## tetragonal ScTi₄Pt₅ intermetallic (P4/mmm)
r²SCAN results
spectral reflectance R(λ) at 450 nm: 47 %
spectral reflectance R(λ) at 550 nm: 54 %
spectral reflectance R(λ) at 633 nm: 59 %
spectral reflectance R(λ) at 650 nm: 60 %

## LaFeNi3Cu (P-6m2)
r²SCAN results
spectral reflectance R(λ) at 450 nm: 58 %
spectral reflectance R(λ) at 550 nm: 60 %
spectral reflectance R(λ) at 633 nm: 64 %
spectral reflectance R(λ) at 650 nm: 64 %

## hexagonal ScNi₂Ga₃ intermetallic (P6/mmm)
r²SCAN results
spectral reflectance R(λ) at 450 nm: 45 %
spectral reflectance R(λ) at 550 nm: 47 %
spectral reflectance R(λ) at 633 nm: 47 %
spectral reflectance R(λ) at 650 nm: 46 %

## BaCu2Zn (R3m)
r²SCAN results
spectral reflectance R(λ) at 450 nm: 51 %
spectral reflectance R(λ) at 550 nm: 62 %
spectral reflectance R(λ) at 633 nm: 65 %
spectral reflectance R(λ) at 650 nm: 65 %

## Pd6Ag5Sn (P2/m)
r²SCAN results
spectral reflectance R(λ) at 450 nm: 54 %
spectral reflectance R(λ) at 550 nm: 58 %
spectral reflectance R(λ) at 633 nm: 63 %
spectral reflectance R(λ) at 650 nm: 63 %

## trigonal Pt₂AuZn₇ intermetallic (P3m1)
r²SCAN results
spectral reflectance R(λ) at 450 nm: 60 %
spectral reflectance R(λ) at 550 nm: 78 %
spectral reflectance R(λ) at 633 nm: 85 %
spectral reflectance R(λ) at 650 nm: 85 %

## monoclinic Y₆Ge₂AsTe₃ (C2/m)
r2SCAN+rVV10 results
spectral reflectance R(λ) at 450 nm: 33 %
spectral reflectance R(λ) at 550 nm: 34 %
spectral reflectance R(λ) at 633 nm: 36 %
spectral reflectance R(λ) at 650 nm: 36 %

## tetragonal La₂Ru intermetallic (P4₂/mnm)
r²SCAN results
spectral reflectance R(λ) at 450 nm: 52 %
spectral reflectance R(λ) at 550 nm: 55 %
spectral reflectance R(λ) at 633 nm: 54 %
spectral reflectance R(λ) at 650 nm: 55 %

## tetragonal Sc₂Rh₄InGa intermetallic (P4/mmm)
r²SCAN results
spectral reflectance R(λ) at 450 nm: 45 %
spectral reflectance R(λ) at 550 nm: 40 %
spectral reflectance R(λ) at 633 nm: 54 %
spectral reflectance R(λ) at 650 nm: 55 %

## tetragonal CaPdGa₅ intermetallic (P4/mmm)
r²SCAN results
spectral reflectance R(λ) at 450 nm: 65 %
spectral reflectance R(λ) at 550 nm: 73 %
spectral reflectance R(λ) at 633 nm: 70 %
spectral reflectance R(λ) at 650 nm: 69 %

## TiAu6In2 (C2/m)
r²SCAN results
spectral reflectance R(λ) at 450 nm: 59 %
spectral reflectance R(λ) at 550 nm: 65 %
spectral reflectance R(λ) at 633 nm: 66 %
spectral reflectance R(λ) at 650 nm: 66 %

## orthorhombic Nb₅Co intermetallic (Cmmm)
r²SCAN results
spectral reflectance R(λ) at 450 nm: 58 %
spectral reflectance R(λ) at 550 nm: 63 %
spectral reflectance R(λ) at 633 nm: 65 %
spectral reflectance R(λ) at 650 nm: 65 %

## tetragonal TcAcPO (P4/nmm)
r²SCAN results
spectral reflectance R(λ) at 450 nm: 27 %
spectral reflectance R(λ) at 550 nm: 25 %
spectral reflectance R(λ) at 633 nm: 33 %
spectral reflectance R(λ) at 650 nm: 36 %

## hexagonal Ta₂Co₃Ga intermetallic (P6₃/mmc)
r²SCAN results
spectral reflectance R(λ) at 450 nm: 55 %
spectral reflectance R(λ) at 550 nm: 54 %
spectral reflectance R(λ) at 633 nm: 57 %
spectral reflectance R(λ) at 650 nm: 58 %

## monoclinic Sr₂Ni₂Ir intermetallic (C2/c)
r²SCAN results
spectral reflectance R(λ) at 450 nm: 46 %
spectral reflectance R(λ) at 550 nm: 46 %
spectral reflectance R(λ) at 633 nm: 48 %
spectral reflectance R(λ) at 650 nm: 49 %

## orthorhombic Hf₂NiRh₅ intermetallic (Pbam)
r²SCAN results
spectral reflectance R(λ) at 450 nm: 57 %
spectral reflectance R(λ) at 550 nm: 41 %
spectral reflectance R(λ) at 633 nm: 51 %
spectral reflectance R(λ) at 650 nm: 55 %